At the DFT (r2SCAN) level, Pt2Li5H12 (space group R-3m, no. 166) shows a H s partial density of states at the Fermi level of 0.046 per eV per atom of any kind.
According to DFT (r2SCAN), RuMgYH6 (space group F-43m, no. 216) has a H s partial density of states at the Fermi level of 0.041 per eV per atom of any kind.
According to DFT (PBEsol), LuRuCdH6 (space group R3m) has a H s partial density of states at the Fermi level of 0.042 per eV per atom of any kind.